silicon, H-C pair (H$_{\mathrm{i}}$–C$_{\mathrm{Si}}$), charge -1, C3v symmetry, atom: the defect's C, with 1 H and 3 Si as neighbours by r²SCAN => on-site force constant along the stiffest axis (all other atoms fixed) 25.8 eV/Å², on-site force constant along the intermediate principal axis (all other atoms fixed) 18.0 eV/Å², self-force constant along the softest principal axis with the rest of the lattice frozen 17.3 eV/Å²